{"compound": "SnAgSb", "space_group": "F-43m", "method": "PET-OMat-S (machine-learned potential)", "remark": "without LO-TO splitting", "highest Γ-point phonon frequency [cm^-1]": 100}
{"compound": "Cd3BiClI2", "space_group": "Pm", "method": "HSE12s", "remark": "without LO-TO splitting", "highest Γ-point phonon frequency [cm^-1]": 182}